Calculations on La2ScTiO6 (Fm-3m) with PBEsol yield a volume per atom of 12 Å3/atom. Calculations on ordered W₀.₅Mo₀.₅S₂ (Pm, monoclinic) with PET-OMAD-S+D3(BJ) (machine-learned potential) yield a volume per atom of 16 Å3/atom. Calculations on Ta₃Mo₂C₅ (Immm, orthorhombic) (+1% (100) biaxial strain) with PBE yield a calculated VBM–CBM gap of 0.0 eV. Calculations on ordered ZrS₁.₅Se₀.₅ (P3m1, trigonal) with SevenNet-l3i5+D3(BJ) (machine-learned potential) yield a bulk modulus B of 39 GPa.